Simulation summary

Crystal & Case & Theory & Widening of the opening (mean in-plane move of the nearest atoms away from the guest) [Å] & Largest displacement of an atom of the sheet [Å] & Deformation energy of the sheet [eV] & Net spin moment [μB] \\
\hline
one H2O molecule on free-standing graphene with a six-atom hole (one ring) whose 6 rim atoms are replaced by N & at the transition state for passing through & r2SCAN+rVV10 & 0.01 & 0.02 & 0.01 & 0.00 \\